Calculated properties

wurtzite ZnO containing 25 at.% calcium relative to total cations, (0001) layer under equibiaxial strain of -3%, one Zn₃₆Ca₁₂O₄₈ special quasi-random cell, domain-wall-free polarity inversion through the h-BN-like layered structure by LDA (remark: the same calculation in r2SCAN+rVV10 missed its lab check; real films switch at far lower fields) => intrinsic coercive field from the path's steepest slope (forward) 34.4 MV/cm, intrinsic coercive field from the path's steepest slope (backward) 36.6 MV/cm
a-In-Ga-O (cation ratio In:Ga = 1:2), O atom (bonded to 3 Ga; 3.03 Å from the defect) at an O vacancy with one H 2.3 Å away (charge -1; as H on metal; the missing O was bonded to 1 In and 3 Ga; the metals nearest to the vacant site are Ga at 1.6 Å, Ga at 1.7 Å, Ga at 2.3 Å, In at 2.7 Å and Ga at 3.3 Å) by r2SCAN (remark: such values missed their lab check; a learned potential made the glass; metals trap two of the electrons, and in HSE06 such forms are almost never as stable as charge +1) => quadrupole coupling C_Q of ¹⁷O 5.22 MHz, field-gradient asymmetry η 0.17
amorphous La2Si2O7, one N2 molecule, at one cell's lowest site, centred 1.54 Å from the nearest atom of the undisturbed glass, closest contact N to La 2.73 Å, at rest by r2SCAN+rVV10 (remark: a learned potential made the glass; bonds of the glass change) => harmonic wavenumber of the guest with the glass held still (highest mode) 2510 cm-1, harmonic wavenumber of the guest with the glass held still (2nd highest mode) 250 cm-1, harmonic wavenumber of the guest with the glass held still (3rd highest mode) 220 cm-1, harmonic wavenumber of the guest with the glass held still (4th highest mode) 190 cm-1, harmonic wavenumber of the guest with the glass held still (5th highest mode) 140 cm-1, harmonic wavenumber of the guest with the glass held still (6th highest mode) 130 cm-1
transition state of the gas-phase addition Ta((CH3)3CN)(N(CH3)2)3 + SiH4 → Ta((CH3)3CNH)(N(CH3)2)3(SiH3), along the singlet reaction coordinate by ωB97X-D3(BJ) => magnitude of the imaginary frequency 1501 cm-1, Ta-H distance (additional bond between the two reactants) 1.93 Å, Ta-H Mayer bond order (additional bond between the two reactants) 0.25, total Hirshfeld charge on the first reactant's atoms 0.11 e
a-Ga-Zn-O (cation ratio Ga:Zn = 1:2), O atom (bonded to 2 Ga and 1 Zn; 1.73 Å from the defect) at interstitial H (charge +1; as a hydroxyl; nearest metals Zn at 2.3 Å, Zn at 2.5 Å, Ga at 2.6 Å, Zn at 2.8 Å and Ga at 2.9 Å) by HSE06 on r2SCAN geometries (remark: such values missed their lab check; a learned potential made the glass; includes a lasting rearrangement of the glass) => quadrupole coupling C_Q of ¹⁷O -4.16 MHz
ScAl in Pm-3m, Ni migration by the vacancy mechanism, on Al's site, paired with a vacancy of Al by PBEsol on r2SCAN geometries (remark: not checked against measurements; the whole cell distorts, so it may depend on the cell's size; activation energies built on it missed their lab check) => migration barrier (in all three dimensions) 2.36 eV, top of the highest hop in which the guest moves (above the lowest guest-vacancy pair) 2.36 eV
SiH adsorbed on Si-terminated Mo₃Si(110) precovered with 8.9 C per nm², 1.35 nm² of surface per periodic cell by rev-vdW-DF2 (remark: the surface itself rearranges; the layer rearranges into a higher form than its reference, and a lower one may exist; may include a further rebuilding of the surface) => net Bader charge on the adsorbate 0.02 e, work function change on adsorption 0.04 eV, highest harmonic wavenumber of the adsorbate 2061 cm-1
A-La₂O₃, Cr_La center, M_tot = 5 μ_B at q = -2, M_tot = 4 μ_B at q = -3 by HISS (remark: one charge is never the lowest (negative U); the spin is unsure; it has rearranged away from the named sites; from an extrapolated curve; such barriers missed their lab check, and real ones can be far lower) => Marcus capture barrier (electron capture at charge -2) 0.07 eV
gaseous Y(NH2)(OiPr)2, name: amidodiisopropoxoyttrium by ωB97M-V//ωB97X-D3(BJ) => N 2p share of the orbital emptied by vertical ionization 89 %, Y 4d share of the orbital emptied by vertical ionization 7 %, root-mean-square radius of the orbital emptied by vertical ionization 1.3 Å
bare, unpassivated (1-102) surface of the α polymorph of Al₂O₃, surface Al atom (bonded to 5 O, and to Cl of the adsorbate; 0.3 Å below the adsorbate-free surface's top heavy atom) beside intact adsorbed HfCl4, 0.82 nm⁻² coverage by HSE06 ΔSCF on r2SCAN+rVV10 geometries (remark: its lab check passed, but had no case like this) => core-level Al 2p3/2 binding-energy shift (relative to the substrate's own line) 0.48 eV
Aurivillius-phase SrBi2Ta2O9 in Cmc21, Cd on Ta's site, in the growth that favours it most, with chemical potentials relative to the elements of -1.42 eV for Cd and -8.89 eV for Ta by r2SCAN with HSE06 band edges (remark: not checked against measurements) => formation energy with Fermi level at valence band top (charge +1) 3.16 eV, formation energy with Fermi level at valence band top (charge 0) 3.95 eV, formation energy with Fermi level at valence band top (charge -1) 5.20 eV, formation energy with Fermi level at valence band top (charge -3) 7.57 eV, formation energy with Fermi level in mid gap 1.92 eV
polar orthorhombic (Pca21) HfO2 with Se on 6.25% of the anion sites, stress-free, Hf32O60Se4 cell, single domain, axis 1 the long one and 3 along the polarization as counted from fluorite by r2SCAN+rVV10 (remark: not checked against measurements) => piezoelectric constant e33 -1.55 C/m², piezoelectric constant e31 -1.12 C/m², piezoelectric constant e32 -0.66 C/m², piezoelectric constant e15 -0.09 C/m², piezoelectric constant e24 0.44 C/m²
splitting of surface-bound SiI₂N(CH₃)₂ into surface-bound SiIN(CH₃)₂ and one iodine adatom on the silicon/titanium-terminated (131) face of C54 TiSi₂ (a-axis shortest, c-axis longest) by harmonic transition-state theory on r2SCAN+rVV10//rev-vdW-DF2 (remark: the same calculation in rev-vdW-DF2 missed its lab check on barriers; a bond is so stretched that an adsorbate may be little more than its pieces; no saddle was found on the path) => log10 of the backward rate constant in s⁻¹ (300 °C, per site at unit coverages) -0.2
Si, Cᵢ–Au_Si complex, M_tot = 1 μ_B at q = 0, M_tot = 0 μ_B at q = -1 by HSE06 (remark: the spin is unsure; the same atoms are lower as another defect; may be a broken-symmetry spin state) => transition level above valence band (0/-1) 0.59 eV, transition level below conduction band (0/-1) 0.55 eV
the reaction HCOOH* → COOH* + H* on Ru(0001) precovered with 1.3 hfac per nm², 1.59 nm² cell, hfac: hexafluoroacetylacetonate by harmonic transition-state theory on rev-vdW-DF2 (remark: this method missed its lab check on clean surfaces' barriers) => log10 of the backward rate constant in s⁻¹ (300 °C, per site at unit coverages) 4.9
amorphous indium gallium zinc oxide with an atomic ratio of In:Ga:Zn = 5:1:3, In atom (bonded to 6 O; 3.14 Å from the defect) at interstitial H (charge +1; as a hydroxyl; nearest metals Ga at 2.5 Å, In at 2.6 Å, In at 2.6 Å, In at 2.9 Å and In at 3.1 Å) by r2SCAN (remark: such values missed their lab check, which had only other elements; a learned potential made the glass) => quadrupole coupling C_Q of ¹¹⁵In -253 MHz, field-gradient asymmetry η 0.32